DFT results

Calculations on the elementary step SiBr₃Cl* + * → SiBr₃* + Cl* on tetragonal WSi₂(112) with Si termination with r2SCAN+rVV10//rev-vdW-DF2 (remark: not checked against measurements) yield an energy of reaction with all species adsorbed separately of -1.74 eV.

With optB88-vdW//rev-vdW-DF2, we obtain for splitting of CH₃C(C)CCH₂* into co-products CH₃CC* and CH₂C* on the (0001) face of ruthenium (remark: not checked against measurements) an energy of reaction with all species adsorbed separately of -0.13 eV.

With rev-vdW-DF2, we obtain for AlFI₂(ads) → AlI₂(ads) + F(ads) on NiAl(110) with mixed Al/Ni termination (remark: this method puts whole depositions too far uphill; a bond is so stretched that an adsorbate may be little more than its pieces) an energy of reaction with all species adsorbed separately of 0.80 eV.

With r2SCAN+rVV10//rev-vdW-DF2, we obtain for splitting of Mo(CO)₆* into co-products Mo(CO)₅* and CO* on the (110) face of molybdenum (remark: this method puts whole depositions too far uphill) an energy of reaction with all species adsorbed separately of -1.36 eV.

With rev-vdW-DF2, we obtain for the loss of one O atom from adsorbed CH₂CO to the Ir(211) surface, leaving CH₂C* and O* (remark: not checked against measurements) an energy of reaction with all species adsorbed separately of -0.51 eV.

Calculations on the reaction [C4H8O]H* + Hf(NMe2)4 → [C4H8O]Hf(NMe2)3* + HNMe2 (Hf(NMe2)4 = tetrakis(dimethylamido)hafnium) at a full inhibitor layer of butanal (bound by butanal + H* → C4H9O*; 3.0 per nm²), less one molecule per cell, on hydroxylated monoclinic ZrO2(-111), with 4.5 bridging OH per nm² (1.33 nm² cell) with optB88-vdW//r2SCAN+rVV10 (remark: not checked against measurements; the separated products may be too high) yield an energy of the separated products relative to the separated reactants of -1.29 eV.

With r2SCAN+rVV10, we obtain for the etch step (*Ge)2(*SiH)GeH + O(g) → (*Ge)2(*SiH)Ge• + OH(g) (O• taking H) on Si₀.₅Ge₀.₅(100)(2×1) with two H per dimer (one on each atom) (1.22 nm² surface cell) (remark: not checked against measurements; one random arrangement of the alloy; other bonds change too) an energy of the separated products relative to the separated reactants of -1.51 eV.

With r2SCAN+rVV10//rev-vdW-DF2, we obtain for the reaction CH2C* → CHC* + H* on Pt(111) (remark: not checked against measurements) an energy of reaction with all species adsorbed separately of 0.76 eV.

Calculations on the reaction Al-O + H2O → Al-OH + H-O of one molecule with one Al-O bond in a-MgAl₂O₄ (at a single typical bond 1.91 Å long, where the attacked aluminum has 6 Al–O bonds and the leaving oxygen has 3 O–Al and 1 O–Mg bonds, the reacting one at 91°, 95° and 166° to the others) with r2SCAN on r2SCAN+rVV10 geometries (remark: the same calculation in r2SCAN+rVV10 missed its lab check on reaction energies; a learned potential made the glass; other bonds change too; the search is unsure in glasses with a metal) yield a reaction energy relative to the gas-phase molecule and the pristine glass (negative = exothermic) of 0.09 eV.

Calculations on CHC(ads) → C2(ads) + H(ads) on CoAl(110) with mixed Al/Co termination with optB88-vdW//rev-vdW-DF2 (remark: not checked against measurements; the program warned about an electronic state) yield an energy of reaction with all species adsorbed separately of 0.27 eV.

With optB88-vdW//rev-vdW-DF2, we obtain for the surface reaction Mo(OH)Cl₄_ads → MoCl₄_ads + OH_ads on tetragonal MoSi₂(112), Si termination (remark: this method puts whole depositions too far uphill) an energy of reaction with all species adsorbed separately of -0.32 eV.

With optB88-vdW//rev-vdW-DF2, we obtain for CHCHCHCHCHO* + O* → CHCHCHCHCO* + OH* on Co(0001) (remark: not checked against measurements) an energy of reaction with all species adsorbed separately of 0.11 eV.

Calculations on the reaction Al(CH3CH(CH2)CH3)(EtCp)* → Al(EtCp)* + CH3CH(CH2)CH3* on Al/Ir-terminated IrAl(110) with RPBE//rev-vdW-DF2 (remark: this method puts whole depositions too far uphill) yield an energy of reaction with all species adsorbed separately of -0.39 eV.

Calculations on cleavage of hydrogen from surface-bound CHCHCH, with CHCHC and H both staying adsorbed, on C54-TiSi₂(111) terminated by silicon with rev-vdW-DF2 (remark: not checked against measurements) yield an energy of reaction with all species adsorbed separately of 0.38 eV.

Calculations on the dissociation of MoO₂(HCl)(NH₂)* into MoO₂(NH₂)* and HCl* on Mo/N-terminated β-Mo₂N(001) with rev-vdW-DF2 (remark: this method puts whole depositions too far uphill; a bond is so stretched that an adsorbate may be little more than its pieces) yield an energy of reaction with all species adsorbed separately of -0.14 eV.

With optB88-vdW//rev-vdW-DF2, we obtain for the reaction SiCl3N(C(CH3)(NCH3))(CH3)* → Me-amd* + SiCl3* on Si-terminated NiSi2(111) (Me-amd: N,N'-dimethylacetamidinate) (remark: not checked against measurements; a lower, chelated state may have been missed) an energy of reaction with all species adsorbed separately of -1.16 eV.

With ωB97M-V//r2SCAN+rVV10, we obtain for the reaction Hf(NEtMe)4 → HfC12H32N4(H)* (in which the surface's O-H bond parts, with what it took from the surface in brackets; Hf(NEtMe)4 = tetrakis(ethylmethylamido)hafnium) at a full inhibitor layer of acetylacetone (enol) (bound by Hacac + OH* → C5H7O2* + H2O; 3.3 per nm²), less one molecule per cell, on amorphous HfO₂ with 6.7 OH/nm² (1.19 nm² supercell) (remark: not checked against measurements; a product has no bond to the surface, and might desorb; one patch of a glass that a learned potential made) an energy of the adsorbed products relative to the separated reactants of -0.02 eV.

Calculations on the reaction Si-O + CH3OH → Si-OCH3 + H-O of one molecule with one Si-O bond in a-SiO₂ (one typical bond, r = 1.63 Å, θ(Si–O–Si) = 126°, nearest neighbors of attacked Si: 4 O, of leaving O: 2 Si) with PBE0-D3(BJ) on r2SCAN+rVV10 geometries (remark: the same calculation in r2SCAN+rVV10 missed its lab check on reaction energies; a learned potential made the glass) yield a reaction energy relative to the gas-phase molecule and the pristine glass (negative = exothermic) of 0.84 eV.

With rev-vdW-DF2, we obtain for the loss of one I atom from adsorbed WI₂ to the W(110) surface, leaving WI* and I* (remark: this method puts whole depositions too far uphill; a bond is so stretched that an adsorbate may be little more than its pieces; a pose with a barely broken bond is lower) an energy of reaction with all species adsorbed separately of 0.22 eV.

With r2SCAN+rVV10, we obtain for the reaction SiH2Cl2(g) → SiHCl2* + H* (dissociative adsorption) at two neighbouring rebonded atoms at a step's foot (bare Si and bare Si) on rebonded SB steps on clean Si(001)-(2×1) (4.73 nm² surface cell) (remark: not checked against measurements; a structure isn't fully relaxed; the steps were kept buckled, though a level form with spins is lower in some methods) a reaction energy from separated reactants to product of -2.55 eV.

Calculations on the reaction Rh(Me-amd)* → Rh* + Me-amd* on Rh(111) (Me-amd: N,N'-dimethylacetamidinate) with optB88-vdW//rev-vdW-DF2 (remark: this method puts whole depositions too far uphill) yield an energy of reaction with all species adsorbed separately of 0.03 eV.

With r2SCAN+rVV10, we obtain for the reaction Ga(CH3)3(g) → Ga(CH3)2* + CH3* (dissociative adsorption) at two atoms of one trimer (bare As and bare As) on bare GaAs(111)B surface in its (2×2) phase (1.66 nm² surface cell) (remark: not checked against measurements; other bonds change too) a reaction energy from separated reactants to product of 0.14 eV.

With rev-vdW-DF2//r2SCAN+rVV10, we obtain for the reaction [C2H5O]* + HfCl4 → Cl* + [C2H5O]HfCl3 at a full inhibitor layer of ethanol (bound by EtOH + OH* → C2H5O* + H2O; 4.7 per nm²), less one molecule per cell, on amorphous Ta₂O₅ with 4.7 OH/nm² (1.27 nm² supercell) (remark: not checked against measurements; one patch of a glass that a learned potential made; the slab has a lower form) an energy of the adsorbed products relative to the separated reactants of -1.12 eV and an energy of the separated products relative to the separated reactants of 0.03 eV.

Calculations on H elimination from adsorbed cyclo[CH(SiH)CHCHCHCH] to adsorbed cyclo[CH(Si)CHCHCHCH] plus adsorbed H on the Si-terminated Mo₃Si(110) surface with rev-vdW-DF2 (remark: not checked against measurements) yield an energy of reaction with all species adsorbed separately of 0.23 eV.